SCAN gives Li8VO6 (R-3, no. 148) (-2% biaxial strain in the (0001) plane) (remark: doubtful) a DOS near E_F (about ±0.4 eV) of 0.187 states/eV per atom and a near-E_F spin polarization of 100 %.